monoclinic Ge<sub>6</sub>Si<sub>5</sub>Sn (Cm, monoclinic), -2.4% uniaxial deformation along [100] by HSE06@PBE => calculated smallest direct gap 0.589 eV
orthorhombic ordered Hf<sub>0.25</sub>Zr<sub>0.5</sub>Ti<sub>0.25</sub>O<sub>2</sub> (C222, orthorhombic) by HSE06 => calculated smallest direct gap 4.577 eV